Simulation summary

With ωB97X-D3(BJ), we obtain for the silylation Co(acac)2 + SiHCl$_3$ → Co(SiCl$_3$)(acac) + acacH in the gas phase (Hacac: acetylacetone (enol), acac: acetylacetonate) an activation entropy at 298 K and 1 bar (from separated reactants, quartet path) of -160.4 J/(mol K) and a zero-point contribution to the activation enthalpy (from separated reactants, quartet path) of -6.6 kJ/mol.
With ωB97X-D3(BJ), we obtain for the transition state of the gas-phase abstraction Ru(Me-amd)2(CO)2 + CH3 → Ru(CH3NC(CH2)NCH3)(Me-amd)(CO)2 + CH4 (doublet path; Me-amd: N,N'-dimethylacetamidinate) a C-H distance (breaking bond) of 1.30 Å, a C-H Mayer bond order (breaking bond) of 0.55, a C-H distance (forming bond) of 1.39 Å and a C-H Mayer bond order (forming bond) of 0.50.
Calculations on the Al(CH$_3$)Cl* → Al(CH$_3$)* + Cl* step on the (001) face of Al/Cu-terminated η2-CuAl, indexed with b < c < a with optB88-vdW//rev-vdW-DF2 (remark: the same calculation in rev-vdW-DF2 missed its lab check) yield an activation barrier from the adsorbed reactant of 0.52 eV.
Calculations on the gas-phase ion-pair formation e⁻ + GeH(NMe2)2 → GeH(NMe2)⁻ + NMe2⁺ (rearranged) + e⁻ with r2SCAN-D4//ωB97X-D3(BJ) (remark: not checked against measurements) yield a thermochemical threshold energy at 0 K of 6.85 eV.
Calculations on the $\mathrm{Si_{Hf}}$-$\mathrm{Ti_{Hf}}$ associate in m-hafnium dioxide (charge 0, atom: Si with 4 O at 1.65 to 1.72 Å, part of the defect) with r2SCAN ΔSCF (remark: such values missed their lab check; the frozen core may make Si's shifts 10 to 20% too large) yield a core-level Si 2p binding-energy shift (relative to Si on Hf's site at charge 0) of -0.09 eV, an initial-state part of the Si 2p shift (relative to Si on Hf's site at charge 0) of -0.10 eV and a final-state (screening) part of the Si 2p shift (relative to Si on Hf's site at charge 0) of 0.01 eV.
With HISS, we obtain for Al on Si's site next to interstitial H in β-Si3N4 (P63/m) (net spin 1 μB at charge -1 and 0 μB at charge -2) (remark: one charge is never the lowest (negative U); it has rearranged away from the named sites; the pair isn't bound at some charges) a mass-weighted displacement ΔQ between the charge states (-1/-2) of 2.89 amu^½ Å and a largest displacement of an atom between the charge states (-1/-2) of 0.80 Å.
With RPBE ΔSCF on r2SCAN+rVV10 geometries, we obtain for a surface Co atom (bonded to 9 Co, and to O of the adsorbate; 0.1 Å above the adsorbate-free surface's top heavy atom) beside reacted WOCl4 (split into Cl3OW (on Co) and Cl (on Co)) on bare Co(0001) surface (coverage = 1.19/nm2) (remark: its lab check passed, but had no case like this; its calibration, in a metal, may not carry over; other products may be lower; about the mean of a spin-split line) a core-level Co 2p3/2 binding energy (from the Fermi level, calibrated to one measured line) of 778.19 eV.
With PBEsol on r2SCAN geometries, we obtain for an extra Sc atom in fluorosilicate glass (SiOF) with 7% F (E$_F$ at midgap) (remark: not checked against measurements; the glass is a bond-switching model) a most stable charge state of 1 e.
Calculations on gaseous InMe2(hfac) (name: (hexafluoroacetylacetonato)dimethylindium) with binary-encounter-Bethe (BEB) theory on G0W0 levels//ωB97X-D3(BJ) (remark: not checked against measurements) yield an electron energy at the peak of the ionization cross section of 96 eV.
With DLPNO-CCSD(T)/CBS//B3LYP-D4 plus ωB97M-V/SMD solvation, we obtain for hydrolytic cleavage of the silicon–oxygen bond of the SiO$_2$ model compound Si(OSiH$_3$)F$_2$-OSiH$_3$ by H2O in an aqueous medium (associative route in pure H₂O, 2 explicit waters in addition to the reactants) (remark: this method missed its lab check) a Gibbs energy of the product complex relative to the separated reactants (25 °C) of 36.7 kJ/mol.
Calculations on an ordered monolayer of the alcohol C10H5F17O (R-OH → RO* + H*, R = 1H,1H,2H,2H-perfluorodecyl, H* on a surface anion) on bare rutile SnO2(110) (3.11 molecules per nm², 2 per cell) with rev-vdW-DF2 (remark: sensitive to the slab's thickness) yield a number of gauche bonds in the tails of 0 per cell, a mean number of bonds to the surface of 1 per molecule and a mean bond length from the molecule's O to the surface's Sn of 2.05 Å.
Calculations on Cr on Al's site in wurtzite AlN (P63mc) (charge +1, spin 1, about C3v symmetry, nucleus: Cr with 4 N at 1.86 to 1.89 Å, part of the defect and with the most spin) with PBEsol on HSE06 geometries (remark: transition-metal guests' couplings missed their lab check; the orbital term is left out, and may be large) yield an isotropic ⁵³Cr hyperfine coupling a of 20.7 MHz and an axial ⁵³Cr hyperfine coupling b (A∥ = a + 2b) of -2.52 MHz.
Calculations on an As dangling bond backed by one As atom, one Ga atom and one In atom near the Al$_2$O$_3$ interface with the As-terminated (001) face of In$_{0.5}$Ga$_{0.5}$As (1.3 Å into the In0.5Ga0.5As from interface 1, the upper As-terminated (001) face of In0.5Ga0.5As against Al2O3, total charge 0, reaction: As-H → bare As + H on a nearby anion) with hybrid DFT (HSE06) (remark: one path at one site in one model; the products have a lower arrangement; not checked against measurements) yield a reverse barrier of 0.32 eV and a reaction energy (final less initial state) of 1.54 eV.
With DFT (r2SCAN), we obtain for boron monoarsenide (BAs) (F$\bar{4}$3m) (relaxed (111)[11$\bar{2}$] shear, constant hydrostatic P = 4 GPa, stress and strain measured from the pressurized state) (remark: on a k-mesh that may miss the band edges) a computed band gap (at 38.5% shear strain) of 0.00 eV, a computed band gap (at 42% shear strain) of 0.00 eV, a computed band gap (at 45.5% shear strain) of 0.00 eV, a computed band gap (at 49% shear strain) of 0.00 eV, a computed band gap (at 52.5% shear strain) of 0.00 eV and a computed band gap (at 56% shear strain) of 0.00 eV.
Calculations on (CH3)2NNH2* on Ir(111) bearing 2.5 pre-adsorbed N,N′-dimethylacetamidinate (Me-amd) ligands per nm² (1.61 nm² cell, Me-amd: N,N'-dimethylacetamidinate) with optB88-vdW//rev-vdW-DF2 (remark: the same calculation in rev-vdW-DF2 missed its lab check on clean surfaces; the clean surface's cell may differ in width) yield a change in adsorption energy from the clean surface (positive if weaker) of 0.69 eV.
Calculations on the $\mathrm{As_{N}}$-$\mathrm{Zn_{Ga}}$ associate in wurtzite gallium(III) nitride (P6$_3$mc) (charge 0, spin 1/2, about Cs symmetry, nucleus: Zn with 3 N at 1.96 Å and 1 As at 2.37 Å, part of the defect, 2.37 Å from the atom with the most spin) with DD-PBE0 on HSE06 geometries (remark: the isotropic part lacks core polarization) yield an isotropic ⁶⁷Zn hyperfine coupling a of -30.7 MHz and an axial ⁶⁷Zn hyperfine coupling b (A∥ = a + 2b) of 12.2 MHz.